First-principles data

Al5PSb4 in R3m, Cd substituting for Al (site 1 of 5), 1 in 20; DFT (r2SCAN); length of lattice vector a: 4.270 Å; lattice parameter c: 52.75 Å; average bond length at the dopant site (4 nearest neighbors): 2.699 Å; relative change in mean atomic volume: 0.706 %